DFT results

- rock salt MgO, Ga–Li defect pair (Ga_Mg–Li_Mg), global-minimum configuration found for each charge state: hybrid DFT (HSE06) (remark: the supercell may bias an open shell's anisotropy; a charge isn't stable at this strain; not checked against measurements) change in formation energy at -2% biaxial strain in the (001) plane in the most favourable orientation (charge +1, Fermi level at the valence band top) -9 meV, change in formation energy at -1% strain under uniaxial stress along [110] in the most favourable orientation (charge +1, Fermi level at the valence band top) 19 meV